Calculations on Nb4N5 (I4/m) with r2SCAN yield a shear modulus of 172 GPa and a Young's modulus of 431 GPa.
Calculations on hexagonal YMgPd (P-62m) with r2SCAN yield a shear modulus of 18 GPa and a Young's modulus of 51 GPa.
Calculations on NiAs-type VP (P63/mmc) with PBEsol yield a shear modulus of 112 GPa and a Young's modulus of 280 GPa.
With r2SCAN, we obtain for tetragonal Ni₃Pt₄ (I4/mmm) a shear modulus of 100 GPa and a Young's modulus of 263 GPa.
With r2SCAN, we obtain for orthorhombic ThNi₅Si₃ (Pnma) a shear modulus of 73 GPa and a Young's modulus of 192 GPa.
Calculations on Ca3V2O8 (R-3m) with r2SCAN yield a shear modulus of 43 GPa and a Young's modulus of 112 GPa.
With r2SCAN, we obtain for rhombohedral ZnS₂O₆F₂ (R-3) a shear modulus of 13 GPa and a Young's modulus of 30 GPa.
With r²SCAN+rVV10, we obtain for monoclinic LiMnI₄ (P2₁/c) a shear modulus of 10 GPa and a Young's modulus of 26 GPa.
Calculations on MnFe5Ge3 (P-31m) with r2SCAN yield a shear modulus of 30 GPa and a Young's modulus of 83 GPa.
Calculations on Sr2TaO4 (I4/mmm) with r²SCAN+rVV10 yield a shear modulus of 68 GPa and a Young's modulus of 178 GPa.
With r2SCAN, we obtain for Sc4Mg3Zn (P4/mmm) a shear modulus of 32 GPa and a Young's modulus of 80 GPa.
With r2SCAN, we obtain for orthorhombic Cs₂CaTe₂ (Ibam) a shear modulus of 4 GPa and a Young's modulus of 12 GPa.
With r²SCAN+rVV10, we obtain for rhombohedral Ba₃SrZn₂W₂O₁₂ (R3m) a shear modulus of 69 GPa and a Young's modulus of 179 GPa.
Calculations on BaIn2Ge2 (P-3m1) with r2SCAN yield a shear modulus of 27 GPa and a Young's modulus of 69 GPa.
With r2SCAN, we obtain for cubic TaW₇ (Im-3m) a shear modulus of 149 GPa and a Young's modulus of 385 GPa.
With r2SCAN, we obtain for Y3IrO (Cmcm) a shear modulus of 41 GPa and a Young's modulus of 108 GPa.
Calculations on orthorhombic CdAsP (Pna2₁) with r2SCAN yield a shear modulus of 26 GPa and a Young's modulus of 68 GPa.
With PBEsol, we obtain for hexagonal V₄AlGeC₂ (P-6m2) a shear modulus of 131 GPa and a Young's modulus of 322 GPa.
Calculations on Cu6Al5 (Cmmm) with r2SCAN yield a shear modulus of 60 GPa and a Young's modulus of 154 GPa.
Calculations on CaNbPd6 (P4/mmm) with r2SCAN yield a shear modulus of 70 GPa and a Young's modulus of 180 GPa.
With r2SCAN, we obtain for trigonal K₂Ca₂Si₂O₇ (P-31m) a shear modulus of 53 GPa and a Young's modulus of 136 GPa.
Calculations on Mn2ScO6 (P-31m) with r2SCAN yield a shear modulus of 80 GPa and a Young's modulus of 210 GPa.
Calculations on MgCoGa (Imma) with r2SCAN yield a shear modulus of 71 GPa and a Young's modulus of 174 GPa.
With PBEsol, we obtain for ZnAu2O4 (I41/amd) a shear modulus of 27 GPa and a Young's modulus of 72 GPa.